Simulation summary

compound  symmetry  system  observed  functional  result
hexagonal WTaS4  P-6m2, no. 187  Nb incorporated on the Ta sublattice, 1 in 4  -  r2SCAN+D3(BJ)  substitution energy -0.1 eV
zinc-blende ZnS  F-43m  N substituting for S, 1 in 16  undoped ZnS (zincblende, F-43m): band gap 3.66 eV (300 K)  r2SCAN+SOC  computed widest gap near the Fermi level 2.559 eV; computed gap between filled and empty levels 0.000 eV
rhombohedral Sn2ZnMgO6  R3, no. 146  Sb incorporated on the Sn sublattice (site 2 of 2), 1 in 8  -  PBEsol  lattice constant a 5.309 Å; lattice constant c 14.12 Å; mean distance from the doped site to its 6 nearest neighbours 2.050 Å; change in volume per atom 0.952 %
rhombohedral CsSbF6  R-3, no. 148  (11-20) facet, 8.2 Å film  -  PET-OMAD-S (machine-learned potential)  surface energy 0.1 J/m2
monoclinic SnTiS2Se2  C2/m, no. 12  -  -  PBE  computed band gap 0.0 eV
monoclinic Al2Ga3AsSb4  Cm, no. 8  (010) facet, 8.6 Å film  -  PET-OMAD-S (machine-learned potential)  surface energy 0.5 J/m2
rosiaite-type CaSb2O6  -  (11-20) facet, 7.9 Å film  -  HSE06@PBE  computed smallest direct gap 3.433 eV
Zn5S4Te  I-4m2  (100) surface, 5.8 Å film  -  PET-OMat-S (machine-learned potential)  surface energy 0.4 J/m2